monoclinic Cd3Zn4S7 (Cm, #8), neutral S vacancy (site 4 of 7), pure-element reservoirs, 28-atom supercell / SevenNet-l3i5+D3(BJ) (machine-learned potential) / defect formation enthalpy ΔHf 2.8 eV
tetragonal TiNi2Si3 (I4/mmm, #139), (101) surface plane, 3.7 Å thick film / r2SCAN meta-GGA / mean nearest-neighbor separation 2.274 Å / film thickness (nucleus to nucleus) 3.443 Å / shortest interatomic distance d_min 2.228 Å
trigonal SrSn2Ge2 (P-3m1, #164), (10-11) surface plane, 10.6 Å thick film / HSE12s+SOC / calculated energy gap 0.0 eV
tetragonal AgCu (P4/nmm, #129), (100) surface plane, 8.5 Å thick film / HSE06 hybrid DFT / calculated energy gap 0.0 eV